When IrF6/AlCl3/H2 thermal ALD of IrAl (dosed in that order) on Al/Ir-terminated IrAl(110) (doses: 10 Pa for 2 s then 100 Pa for 10 s then 100 Pa for 10 s, with 5 s purges) is calculated with a mean-field microkinetic model on r2SCAN+rVV10//rev-vdW-DF2 (worse than guessing on published processes) (remark: this model missed its lab check; saturation is unsure, as dense layers rebuild the surface; self-limited growth, off the film's composition, with solid AlF3 favoured), the net growth per cycle (GPC) of Al at 200 °C is 0.00 atoms/nm² and the net growth per cycle (GPC) of Ir at 200 °C is 0.99 atoms/nm².
We ran a mean-field microkinetic model on optB88-vdW//rev-vdW-DF2 (worse than guessing on published processes) on thermal atomic layer deposition of Al3Ti on the aluminum-terminated (110) surface of Al3Ti from Ti(CH3CH(CH3)O)4 followed by Al(CH3)3 (doses: 10 Pa for 2 s then 100 Pa for 10 s, with 5 s purges) (remark: this model missed its lab check; the model has no sink for the precursor's carbon, so any that stays limits growth; saturation is unsure, as dense layers rebuild the surface; no growth of Al3Ti, with solid TiC favoured; that may be false, as this functional puts deposition too far uphill; not yet steady) and found that its net growth per cycle (GPC) of Al at 100 °C is -0.0084 atoms/nm² and its net growth per cycle (GPC) of Ti at 100 °C is 0.020 atoms/nm².
We ran a mean-field microkinetic model on r2SCAN+rVV10//rev-vdW-DF2 (worse than guessing on published processes) on thermal ALD of RhAl on Al/Rh-terminated RhAl(110) from Rh(Me-amd)(CO)2, then Al(CH3)2Cl, then H2 (doses: 10 Pa for 2 s then 100 Pa for 10 s then 100 Pa for 10 s, with 5 s purges, Me-amd: N,N'-dimethylacetamidinate) (remark: this model missed its lab check; growth from the precursor alone may be false; the precursor already loosens a ligand as it lands; the model has no sink for the precursor's carbon, so any that stays limits growth; unlimited, CVD-like growth from an endless supply of gas, off the film's composition, with solid C favoured) and found that its net growth per cycle (GPC) of Al at 200 °C is 74 atoms/nm², its net growth per cycle (GPC) of Rh at 200 °C is 360 atoms/nm², its net growth per cycle (GPC) of Al at 300 °C is 4800 atoms/nm² and its net growth per cycle (GPC) of Rh at 300 °C is 38000 atoms/nm².
We ran a mean-field microkinetic model on RPBE//rev-vdW-DF2 (worse than guessing on published processes) on thermal-mode ALD of Al3Ta, step 1 TaF5, step 2 Al(CH3)3, on the Al-terminated Al3Ta(110) growth surface (doses: 10 Pa for 2 s then 100 Pa for 10 s, with 5 s purges) (remark: this model missed its lab check; saturation is unsure, as dense layers rebuild the surface; growth, off the film's composition, with solid TaC favoured; the amount may depend on the film's assumed reach; the co-reactant alone keeps depositing its own metal) and found that its net growth per cycle (GPC) of Al at 400 °C is 2.7 atoms/nm² and its net growth per cycle (GPC) of Ta at 400 °C is 4.1 atoms/nm².
We ran a mean-field microkinetic model on r2SCAN+rVV10//rev-vdW-DF2 (worse than guessing on published processes) on RuAl-on-RuAl(100) thermal ALD (Al-terminated starting surface, RuO4 pulse, then Al(CH3)2Cl pulse, then H2 pulse) (doses: 10 Pa for 2 s then 100 Pa for 10 s then 100 Pa for 10 s, with 5 s purges) (remark: this model missed its lab check; saturation is unsure, as dense layers rebuild the surface; no growth of RuAl, with solid Al2O3 favoured; that may be false, as this functional puts deposition too far uphill; the co-reactant alone keeps depositing its own metal) and found that its net growth per cycle (GPC) of Al at 300 °C is 0.00 atoms/nm² and its net growth per cycle (GPC) of Ru at 300 °C is 0.00 atoms/nm².
When an ABC-type thermal ALD process (A = Ti(CH3CH(CH3)O)4, B = Al(CH3)2Cl, C = H2) for TiAl on Al-terminated γ-TiAl(110) (doses: 10 Pa for 2 s then 100 Pa for 10 s then 100 Pa for 10 s, with 5 s purges) is calculated with a mean-field microkinetic model on r2SCAN+rVV10//rev-vdW-DF2 (worse than guessing on published processes) (remark: this model missed its lab check; the model has no sink for the precursor's carbon, so any that stays limits growth; some by-products' volatility is assumed; saturation is unsure, as dense layers rebuild the surface; the slab's lower magnetic state isn't used; the cycles deposit an excess of the co-reactant's metal, with solid C favoured; the co-reactant alone keeps depositing its own metal), the net growth per cycle (GPC) of Al at 300 °C is 5.6 atoms/nm² and the net growth per cycle (GPC) of Ti at 300 °C is 0.00 atoms/nm².
We ran a mean-field microkinetic model on RPBE//rev-vdW-DF2 (worse than guessing on published processes) on thermally activated ALD of CoAl on (110)-oriented, Al/Co-terminated CoAl with consecutive Co[MeC(NMe)2]2, AlI3 and H2 doses in each cycle (doses: 10 Pa for 2 s then 100 Pa for 10 s then 100 Pa for 10 s, with 5 s purges, Me-amd: N,N'-dimethylacetamidinate) (remark: this model missed its lab check; the model has no sink for the precursor's carbon, so any that stays limits growth; no growth of CoAl; that may be false, as this functional puts deposition too far uphill; not yet steady) and found that its net growth per cycle (GPC) of Al at 200 °C is 0.0076 atoms/nm² and its net growth per cycle (GPC) of Co at 200 °C is 0.0076 atoms/nm².
We ran a mean-field microkinetic model on RPBE//rev-vdW-DF2 (worse than guessing on published processes) on thermal ALD of NiAl on Al/Ni-terminated NiAl(110) from Ni(acac)2, then Al(CH3)3, then H2 (doses: 10 Pa for 2 s then 100 Pa for 10 s then 100 Pa for 10 s, with 5 s purges, acac: acetylacetonate) (remark: this model missed its lab check; the model has no sink for the precursor's carbon, so any that stays limits growth; saturation is unsure, as dense layers rebuild the surface; no growth of NiAl, with solid C favoured; that may be false, as this functional puts deposition too far uphill; not yet steady) and found that its net growth per cycle (GPC) of Al at 300 °C is 0.00 atoms/nm² and its net growth per cycle (GPC) of Ni at 300 °C is 0.00 atoms/nm².